Task: estimate the r2SCAN+rVV10 result for the reaction Si-O + HBr → Si-Br + H-O of one molecule with one Si-O bond in low-k organosilicate glass (SiCOH) with a 1:3 CH3:Si ratio (Si30C10O55H30 supercell) (product structure for one 1.63 Å bond taken as typical, between an attacked Si with 3 O and 1 C nearest neighbours and a leaving O with 2 Si at 144° to the bond) (remark: the glass is a bond-switching model; the attacked bond doesn't fully break).
Answer: net Bader charge of the silicon atom under attack 3.04 e, QTAIM charge of the leaving O atom -1.53 e, net Bader charge on the reacting molecule's Br -0.70 e and QTAIM charge of the transferred H atom 0.68 e